{"compound": "bare TiN(100) versus amorphous HfO2 with 6.7 OH per nm²", "system": "initial uptake of MoO2Cl2 after the inhibitor pyridine (100 Pa; a full layer wherever it stays), precursor at 10 Pa", "method": "transition-state theory on rev-vdW-DF2//r2SCAN+rVV10 (no better than guessing on published processes)", "remark": "this method missed its lab check on sticking probabilities; first steps on ideal surfaces, not a film's selectivity; one patch of a glass that a learned potential made; this approach missed its lab check on selectivity; uptake on TiN(100) is rough", "log10 of the uptake rate ratio, TiN(100) versus HfO2, 550 °C": 0.4}